## Cs3KBr4 (Cmmm)
r²SCAN+rVV10 results
energy spacing of the two uppermost valence bands: 0.00 eV

## FrKAu2 (Amm2, orthorhombic)
r²SCAN results
energy spacing of the two uppermost valence bands: 2.44 eV

## Cs5H2F3 (C2/m)
r²SCAN+rVV10 results
energy spacing of the two uppermost valence bands: 0.17 eV

## C22H16N2 (P-1)
r²SCAN+rVV10 results
energy spacing of the two uppermost valence bands: 0.28 eV

## C9H10ClNO3 (Cc, monoclinic)
r²SCAN+rVV10 results
energy spacing of the two uppermost valence bands: 0.00 eV

## CsAu(IO3)4 (C2, monoclinic)
r²SCAN results
energy spacing of the two uppermost valence bands: 0.01 eV

## Sb2Se2S (R-3m, rhombohedral)
r²SCAN+rVV10 results
energy spacing of the two uppermost valence bands: 1.72 eV

## K5TlCl6 (C2/m)
r²SCAN+rVV10 results
energy spacing of the two uppermost valence bands: 0.95 eV

## Au2HfTe3 (C2/m, monoclinic)
r²SCAN+rVV10 results
energy spacing of the two uppermost valence bands: 0.15 eV

## ordered Mg0.75Cd0.25Te (P-4m2, tetragonal)
r²SCAN+rVV10 results
energy spacing of the two uppermost valence bands: 0.00 eV

## Ba2RhTeO6 (R-3m, rhombohedral)
r²SCAN results
energy spacing of the two uppermost valence bands: 0.95 eV

## Cs2Li2PuO6 (R-3m)
r²SCAN results
energy spacing of the two uppermost valence bands: 0.01 eV

## KNaAuSb (Amm2, orthorhombic)
r²SCAN+rVV10 results
energy spacing of the two uppermost valence bands: 0.41 eV

## Li3TlTiS4 (P-43m, cubic)
r²SCAN+rVV10 results
energy spacing of the two uppermost valence bands: 0.00 eV

## HgGaSCl (P3m1, trigonal)
r²SCAN+rVV10 results
energy spacing of the two uppermost valence bands: 2.77 eV

## Ba4P2S (Fd-3m, cubic)
r²SCAN+rVV10 results
energy spacing of the two uppermost valence bands: 0.00 eV

## Ho3GaS6 (Cmc21, orthorhombic)
r²SCAN results
energy spacing of the two uppermost valence bands: 0.05 eV

## K2Pd3PtSe6 (R-3m)
r²SCAN+rVV10 results
energy spacing of the two uppermost valence bands: 0.03 eV

## Cs2ThBrCl5 (I4mm)
r²SCAN+rVV10 results
energy spacing of the two uppermost valence bands: 0.00 eV

## HfS2 (R-3m, rhombohedral)
r²SCAN+rVV10 results
energy spacing of the two uppermost valence bands: 0.01 eV

## TlAlGeO4 (P31c)
r²SCAN results
energy spacing of the two uppermost valence bands: 0.05 eV

## CuPO4 (C2/c)
r²SCAN results
energy spacing of the two uppermost valence bands: 0.04 eV

## CeSbO4Cl (C2/m)
r²SCAN results
energy spacing of the two uppermost valence bands: 0.00 eV

## SrPtWO6 (P312, trigonal)
r²SCAN results
energy spacing of the two uppermost valence bands: 0.23 eV